AsCuNa₂ [P6₃/mmc] by r²SCAN+rVV10 -> formation energy -0.36 eV per atom